crystal  space group  case  theory  V/N [Å^3/atom]
strontium scandate  Cmcm  NSP calculation  DFT (r2SCAN)  12.6
PtGeO3  Pmma  no spin  DFT (r2SCAN)  13.1
Ni2Pd6Te  C2/m  -  DFT (r2SCAN)  14.9
PtBe2B2  Pmmn  -  DFT (r2SCAN)  8.9
Zn2TeS  P3  -  r²SCAN+rVV10  23.8
Fe3TaSe5  P-1  -  r²SCAN+rVV10  21.5
CrSeI  I4_1md  -  r²SCAN+rVV10  25.9
SrCuScF6  P-1  -  DFT (r2SCAN)  13.5
Au2Se  P4/nmm  -  r²SCAN+rVV10  24.0
Ca3Ru  P-3m1  -  DFT (r2SCAN)  35.8
Mn2Ti5N8  I4/mmm  -  DFT (r2SCAN)  9.8
AgGaNb2S5  P21/m  -  r²SCAN+rVV10  19.8
vanadium(II) phosphate  C2/m  -  r²SCAN+U  10.3
IrIBr2  C2/m  NSP calculation  r²SCAN+rVV10  28.5
MgInSi  P-3m1  -  DFT (r2SCAN)  24.2
LaMn2Ni3  Cmmm  -  DFT (r2SCAN)  15.7
ZrAs2O5  C2/c  -  r²SCAN+rVV10  13.6
NiIn2O5  P-1  -  r²SCAN+U  11.9
Sc2SnSe5  C2/m  -  r²SCAN+rVV10  24.9
MgMn2N2  P4_2/nmc  -  DFT (r2SCAN)  12.2
BaGa4O7  P-31c  -  DFT (r2SCAN)  12.8
Ga3Ge2  Cmmm  -  DFT (r2SCAN)  20.3
Li5Fe3Ti2O10  P1  -  r²SCAN+U  9.2
Zn2Sn2As3P  P-3m1  -  r²SCAN+rVV10  22.2